Calculations on KSnP (R3m) with HSE06 hybrid DFT yield a calculated least direct gap of 1.56 eV, a calculated band gap with spin-orbit coupling of 1.41 eV and a calculated least direct gap with spin-orbit coupling of 1.55 eV.
With GW (G0W0@r²SCAN), we obtain for BaSc$_{2}$Si$_{3}$O$_{10}$ (P2$_{1}$/m) a calculated least direct gap of 8.36 eV, a quasiparticle weight at valence top of 0.79, a quasiparticle weight at conduction bottom of 0.80, a calculated band gap with spin-orbit coupling of 8.31 eV and a calculated least direct gap with spin-orbit coupling of 8.36 eV.